Calculated properties

With transition-state theory on r2SCAN+rVV10, we obtain for the etch step (*O)2SiF2 + H2O(g) → (*O)SiF2(OH) + *OH (H2O breaking the Si-O back bond; once the site has reacted with 1 HF) on α-cristobalite SiO2(101) with 4.9 NH2 per nm² (1.63 nm² supercell) (remark: this method missed its lab check on barriers; the surface is metastable, as it has a lower form) a decadic logarithm of the barrier-crossing frequency per vacant site in s⁻¹ from the gas at 1 Torr and 25 °C of -11.4, a decadic logarithm of the barrier-crossing frequency per vacant site in s⁻¹ from the gas at 1 Torr and 250 °C of -5.9, a decadic logarithm of the barrier-crossing frequency per vacant site in s⁻¹ from the gas at 1 Torr and 600 °C of -2.9, a log10 k (k in s⁻¹, reaction from the adsorbed state, 25 °C) of -9.2, a log10 k (k in s⁻¹, reaction from the adsorbed state, 250 °C) of -0.5 and a log10 k (k in s⁻¹, reaction from the adsorbed state, 600 °C) of 4.0. Calculations on the reaction Ge-H* + ZnEt2 → Ge-ZnEt* + C2H6 (ligand exchange on a hydrogen-ended surface) on Ge(111) whose outermost Ge atoms each hold one H (surface cell area 1.25 nm²) with transition-state theory on r2SCAN+rVV10 (remark: not checked against measurements) yield a log10 of the number of barrier crossings per second per free site from the gas at 1 Torr, 100 °C of -7.7, a log10 of the number of barrier crossings per second per free site from the gas at 1 Torr, 200 °C of -5.8, a log10 of the number of barrier crossings per second per free site from the gas at 1 Torr, 300 °C of -4.6, a log10 of the number of barrier crossings per second per free site from the gas at 1 Torr, 400 °C of -3.7, a log10 of the surface reaction rate constant in s⁻¹, starting from the adsorbed state, at 100 °C of -0.9 and a log10 of the surface reaction rate constant in s⁻¹, starting from the adsorbed state, at 200 °C of 2.0.